Simulation summary

Formula	Symmetry	System	Functional	Distance between the Si-Bi neighbours that the load stretches most (at 49% shear strain) [Å]
Si	Fd3̄m, #227	ordered alloy with bismuth at a site fraction x = 1/16 on the silicon sublattice, neutral Si15Bi cell of symmetry F-43m, in shear on (111) along [11-2], other stresses relaxed	r2SCAN	2.815